Simulation summary

According to MS2, a Mg(Si)⁰ center (site 1 of 2) in Mg2Si [P-62m, #189] (54-atom cell, Mg-rich growth conditions) (remark: doubtful: it includes the strain energy of another functional's geometry) has an energy of formation of 1.9 eV.

At the MACE-MPA-0 (machine-learned potential) level, a V(Ti)⁰ center in TiIrAl3 [Pm-3m, #221] (30-atom simulation cell, with respect to the elemental phases) shows an energy of formation of 0.2 eV.

According to PET-OMat-S (machine-learned potential), a V(Pd)⁰ center (14-fold site) in Pd3Au2In2 [R-3m, #166] (28-atom simulation cell, with respect to the elemental phases) has an energy of formation of 1.0 eV.

According to HSE06, an Al(i)⁰ center in ordered In0.75Al0.25P0.5As0.5 [P3m1, #156] (32-atom simulation cell, with respect to the elemental phases) (remark: doubtful: it includes the strain energy of another functional's geometry) has an energy of formation of 2.5 eV.

At the r2SCAN level, a H(i)⁰ center in CaNi4Al8 [C2/m, #12] (26-atom simulation cell, with respect to the elemental phases) shows an energy of formation of 0.2 eV.

According to SevenNet-0+D3(BJ) (machine-learned potential), an Al(In)⁰ center in InAlS3 [C2/m, #12] (30-atom simulation cell, with respect to the elemental phases) has an energy of formation of -1.1 eV.

At the SevenNet-l3i5 (machine-learned potential) level, a V(Ag)⁰ center (site 1 of 2) in Au12Ag3Zn [P4/mmm, #123] (32-atom simulation cell, with respect to the elemental phases) shows an energy of formation of 0.5 eV.

At the PBEsol level, a V(Ga)⁰ center (site 1 of 2) in ordered In0.75Ga0.25P [R3m, #160] (48-atom simulation cell, with respect to the elemental phases) shows an energy of formation of 4.2 eV.